First-principles data

| Crystal | Space group | Functional | Surface formation energy [J/m²] |
|---|---|---|---|
| orthorhombic Fe2Co3Al (131) | Cmmm | DFT (r2SCAN) | 2.61 |